Computed values

[DFT-r2SCAN] Pd5Au5Zn2 (No. 12): mean Bader charge (Pd) = -0.05 e, mean Bader charge (Au) = -0.20 e, mean Bader charge (Zn) = 0.63 e